Computed values

| compound | space group | theory | result | experiment |
|---|---|---|---|---|
| PdCu2Sn2 | No. 187 | HSE06 | volume per atom 18.1 Å³/atom | - |
| diyttrium carbide electride | No. 166 | MS2 | computed electronic band gap 0.00 eV | band gap = 0 eV (metallic, no gap) |
| Hf2Pd3Ag | P4mm | r²SCAN | lattice parameter a 3.445 Å; cell length c 8.695 Å; theoretical density 12.62 g/cm^3; mean nearest-neighbour distance 2.790 Å; shortest Hf nearest-neighbour distance 2.745 Å; maximum distance from Hf to its first-shell neighbors 3.045 Å | - |
| HfZrTi2S8 | No. 156 | MACE-MPA-0+D3(BJ) (machine-learned potential) | c44 9.10 GPa; isotropic Poisson ratio (VRH) 0.246 | - |